Calculated properties

Calculations on the reaction [C4H9S]* + Ru(EtCp)2 → EtCp* + [C4H9S]Ru(EtCp) (Ru(EtCp)2 = bis(ethylcyclopentadienyl)ruthenium) at a full inhibitor layer of butanethiol (bound by BuSH → C4H9S* + H*; 0.7 per nm²) on dried amorphous SiO2, with strained, exposed Si and 1.4 free OH per nm² (1.45 nm² cell) with HSE06-D3(BJ)//r2SCAN+rVV10 (remark: not checked against measurements; one patch of a glass that a learned potential made; the slab has a lower form) yield a reaction energy before product desorption, relative to the separated reactants of 0.89 eV and a reaction energy including product desorption, relative to the separated reactants of 2.35 eV.

With optB88-vdW//r2SCAN+rVV10, we obtain for the reaction HfCl4 → HfCl3* + Cl* at a full inhibitor layer of 1,2-ethanedithiol (bound by ethanedithiol + OH* → C2H5S2* + H2O; 3.3 per nm²), less one molecule per cell, on OH-terminated amorphous HfO₂ (6.7 OH nm⁻²) (1.19 nm² periodic slab model) (remark: not checked against measurements; one patch of a glass that a learned potential made; the inhibitors move aside, over an unknown barrier) a reaction energy before product desorption, relative to the separated reactants of -1.27 eV.

With r2SCAN+rVV10, we obtain for the reaction [O]* + Mo(cht)(CO)3 → [O]Mo(cht)(CO)2* + CO (Mo(cht)(CO)3 = tricarbonyl(cycloheptatriene)molybdenum) at a full inhibitor layer of acetic acid (bound by AcOH → C2H3O* + O* + ½ H2; 3.9 per nm²) on bare Mo(110) surface (1.54 nm² periodic slab model) (remark: not checked against measurements; a spectator ligand has slipped on or left its metal) a reaction energy before product desorption, relative to the separated reactants of -0.07 eV.

Calculations on the reaction MoCp2H2 → MoH(C5H5)2* + H* (MoCp2H2 = bis(cyclopentadienyl)dihydridomolybdenum) at a full inhibitor layer of aniline (bound by aniline → C6H6N* + ½ H2; 2.7 per nm²) on bare W(110) surface (1.48 nm² periodic slab model) with r2SCAN+rVV10 (remark: not checked against measurements; a spectator ligand has slipped on or left its metal; other bonds change too; the inhibitors move aside, over an unknown barrier) yield a reaction energy before product desorption, relative to the separated reactants of 0.15 eV.

With rev-vdW-DF2//r2SCAN+rVV10, we obtain for the reaction Ru(acac)2(CO)2 → Ru(acac)(CO)2* + acac* (Ru(acac)2(CO)2 = bis(acetylacetonato)dicarbonylruthenium) on bare TiN(100) (1.78 nm² cell) (remark: not checked against measurements) a reaction energy before product desorption, relative to the separated reactants of -3.51 eV.

With r2SCAN+rVV10, we obtain for the reaction HfCp2Me2 → Hf(C5H5)2Me* + Me* (HfCp2Me2 = bis(cyclopentadienyl)dimethylhafnium) at a full inhibitor layer of butanethiol (bound by BuSH → C4H9S* + ½ H2; 6.1 per nm²) on bare Cu(111) surface (1.48 nm² periodic slab model) (remark: not checked against measurements; a product has no bond to the surface, and might desorb; a surface atom is drawn up, over an unknown barrier) a reaction energy before product desorption, relative to the separated reactants of 2.17 eV.

With ωB97M-V//r2SCAN+rVV10, we obtain for the reaction Ge-H* + HfCp(NMe2)3 → Ge-Hf(C5H5)(NMe2)2* + HNMe2 (HfCp(NMe2)3 = (cyclopentadienyl)tris(dimethylamido)hafnium) on 2×1 reconstruction of the Si₀.₅Ge₀.₅ (100) surface terminated with one hydrogen per dimerized atom (1.22 nm² periodic slab model) (remark: not checked against measurements; one random arrangement of the alloy) a reaction energy before product desorption, relative to the separated reactants of -1.19 eV, a reaction energy including product desorption, relative to the separated reactants of -0.63 eV and a desorption energy of the gaseous by-product of 0.57 eV.

Calculations on the reaction Si-H* + Ru(tmm)(CO)3 → Si-Ru(CO)3(tmm·H)* (Ru(tmm)(CO)3 = tricarbonyl(trimethylenemethane)ruthenium) on silicon (100)-(2×1) surface in which every dimer carries one NH₂ group and one hydrogen atom (NH₂ always on the same side of the row) (1.18 nm² periodic slab model) with optB88-vdW//r2SCAN+rVV10 (remark: not checked against measurements) yield a reaction energy before product desorption, relative to the separated reactants of -0.62 eV.